omega-Zr (space group P6/mmm, no. 191) by r2SCAN => TCR at 300 K 0.35 % per K, electrical resistivity at 77 K 7.0 micro-ohm cm, lowest 8 nm nanowire resistivity among the three axes at 300 K 53 micro-ohm cm, electronic mean free path λ at T = 300 K weighted by contribution to the current 3.7 nm, Drude lifetime τ_D at T = 300 K 7.5 fs, Wiedemann–Franz electronic thermal conductivity at 300 K 18 W/m·K
PtVO4 (space group I41md) by r2SCAN => theoretical smallest valence-to-conduction band separation at the same k-point 0.80 eV, theoretical electronic band gap E_g with SOC included 0.68 eV
Cu6Y2Sr2Ba2O13 (space group Fmm2, no. 42), 300 K by r2SCAN => lattice contribution to the thermal conductivity 2.1 W/m·K, isotopically pure lattice thermal conductivity 2.1 W/m·K, κ_L at 100 nm grain size 1.9 W/m·K, thermal diffusivity of the lattice 0.82 mm²/s, ρc_v 2.57 MJ/(m³ K), anharmonic linewidth/frequency (heat-capacity-weighted, %) 4.5
BeO (space group P42/mnm, no. 136) by r2SCAN => √⟨u²⟩ per Cartesian component for Be at 0 K 0.056 Å, √⟨u²⟩ per Cartesian component for O at 0 K 0.047 Å